DFT results

[DFT-HSE06] c-Si, (C_Si–N_i) defect complex, charge 0, spin 1/2, about C1 symmetry, nucleus: Si with 4 Si at 2.36 to 2.45 Å, 3.37 Å from the atom with the most spin (remark: the isotropic part lacks core polarization): smallest-magnitude principal value of the ²⁹Si hyperfine tensor = -66.0 MHz, ²⁹Si A-tensor principal component of second-largest magnitude = -72.6 MHz, ²⁹Si HF tensor principal value A_ii (largest in magnitude) = -76.6 MHz